Computed values

When YCoSi2 (space group Cmcm) ((110) top surface, current along [001], single crystal with fully diffuse surfaces) is calculated with r2SCAN + a Boltzmann size-effect model (remark: not checked against measurements; its bulk resistivity comes from a calculation that missed its lab check), the resistivity of a 5 nm wide square wire at 295 K is 26.2 μΩ cm, the resistivity of a 10 nm wide square wire at 295 K is 21.1 μΩ cm and the resistivity of a 20 nm wide square wire at 295 K is 18.3 μΩ cm.

We ran r2SCAN + a Boltzmann size-effect model on Co1 Ge2 Y1 (space group Cmcm) (single-crystalline, (100) top surface, I ∥ [001], specularity parameter p = 0 at all surfaces) (remark: not checked against measurements; its bulk resistivity comes from a calculation that missed its lab check) and found that its resistivity of a 5 nm wide square wire at 295 K is 26.1 μΩ cm, its resistivity of a 10 nm wide square wire at 295 K is 20.2 μΩ cm and its resistivity of a 20 nm wide square wire at 295 K is 17.1 μΩ cm.